Simulation summary

When the (11-20) surface of Rb2KAs (P63/mmc) (14.6 Å film) is calculated with HSE12s (remark: doubtful: it includes the strain energy of another functional's geometry), the surface energy per unit area is 0.26 J/m2.

When Pb incorporated on the In sublattice (site 3 of 4) in In9Y2La (P4/mmm, #123) (1 out of 18) is calculated with r2SCAN, the lattice parameter along the a axis is 4.671 angstrom, the lattice parameter c is 14.11 angstrom, the average distance from the impurity site to the 12 nearest atoms is 3.321 angstrom and the lattice volume change on a per-atom basis is 1.111 %.